DFT results

r2SCAN+rVV10 run on Mg3O2S (Immm, no. 71) finished: formation energy = -2.50 eV/atom
r2SCAN run on Ca3LaAs3 (R3c, no. 161) finished: shear modulus = 30 GPa, Young's modulus = 76 GPa
r2SCAN+rVV10 run on Sc2Si2N4Se (R-3m) finished: magnetic moment = 0.00 μB/atom
r2SCAN run on Y3MgSn2 (P4/mmm, no. 123) finished: volume = 27.4 Å³/atom
r2SCAN+rVV10 run on PdGaS3 (Pnnm) finished: density = 4.12 g/cm³, energy above competing phases = 50 meV/atom, cohesive energy = 3.90 eV/atom
r2SCAN+U run on HgNiTi2O6 (R-3, no. 148) finished: computed least direct gap = 2.66 eV
r2SCAN+U with spin-orbit coupling run on α-Fe2O3 (R-3c, no. 167) finished: canting angle = 0.08 °, weak moment per magnetic atom = 0.007 μB
r2SCAN+U run on ZnFeO2 (Pmc2_1, no. 26) finished: density = 5.22 g/cm³, energy above competing phases = 44 meV/atom
r2SCAN run on phi-Mn3Al10, (10-12) face finished: surface energy = 1.48 J/m2
r2SCAN run on LuTaRu4Sn2 (R-3m, no. 166) finished: density = 12.60 g/cm³, energy above competing phases = 7 meV/atom, cohesive energy = 6.02 eV/atom, states at Fermi level = 0.03 per eV per atom
r2SCAN run on ZrTiO4 (Cmmm, no. 65) finished: magnetic moment = 0.00 μB/atom
r2SCAN+U run on Zn3FeO4 (Pca21) finished: magnetic moment = 0.00 μB/atom
PBEsol run on kappa-Fe3AlC (Pm-3m) finished: shear modulus = 144 GPa, Young's modulus = 360 GPa
r2SCAN run on AgCuAl2S4 (I-4, no. 82), (101) face finished: surface energy = 0.54 J/m2
r2SCAN run on GeIrO3 (P-1, no. 2) finished: formation energy = -1.27 eV/atom
r2SCAN+rVV10 run on Heusler Co2MnSi (Fm-3m, no. 225), (331) face finished: work function = 4.42 eV
r2SCAN run on CuSi3 (R-3m) finished: density = 3.40 g/cm³, energy above competing phases = 66 meV/atom, cohesive energy = 4.43 eV/atom, states at Fermi level = 0.19 per eV per atom
r2SCAN+rVV10 run on BiSc3Te6 (C2/m) finished: formation energy = -1.09 eV/atom
r2SCAN run on Sc3Mn2Si3 (Cmcm, no. 63) finished: density = 4.04 g/cm³, cohesive energy = 4.79 eV/atom, states at Fermi level = 0.605 per eV per atom
r2SCAN run on Ti7MnAl24 (Pm-3m, no. 221) finished: formation energy = -0.38 eV/atom
a learned potential, Reuss's bound at 300 K, on a structure that the potential relaxed and DFT didn't run on LiFeAsO4 (C222_1, no. 20) finished: Reuss bulk modulus at 300 K by a learned potential = 41.4 GPa
HSE06 run on BaV13O18 (R-3, no. 148) finished: Young's modulus in HSE06 = 206 GPa, shear modulus in HSE06 = 80 GPa, bulk modulus = 156 GPa
r2SCAN run on PbSn2 (C2/m, no. 12), (312) face finished: surface energy = 0.59 J/m2
r2SCAN run on CaSi10N14 (P3m1, no. 156), (11-22) face (remark: may be polar) finished: surface energy = 2.11 J/m2